First-principles data

[r2SCAN+rVV10] monoclinic Ge2SnCl4F4 in C2/m (remark: doubtful): electron effective mass m* = 0.69 mₑ
[r2SCAN+D3(BJ)] monoclinic InAlS3 in C2/m: electron effective mass m* = 0.30 mₑ
[DFT (r2SCAN)] Cd3Zn2SSe4 in R3m: electron effective mass m* = 0.11 mₑ
[r2SCAN+SOC] orthorhombic CsRbPdS2 in Imm2: electron effective mass m* = 1.10 mₑ
[AK13] AgAl4InSe8 in P-42m: electron effective mass m* = 0.69 mₑ
[hybrid DFT (HSE06)] Al2Ga3P5 in Imm2 (remark: doubtful): electron effective mass m* = 0.34 mₑ
[DFT (PBEsol)] monoclinic Sr2Sb2O2Te3 in C2/m (remark: doubtful: the gap is so narrow that the bands may be inverted): electron effective mass m* = 0.30 mₑ
[DFT (PBEsol)] cubic Na2LiRhH6 in Fm-3m: electron effective mass m* = 0.68 mₑ